Computed values

SevenNet-0 (machine-learned potential) gives In6AgNiPd4 (I4/mmm) a lowest optical phonon at the zone centre (negative if imaginary) of -37.39 cm⁻¹.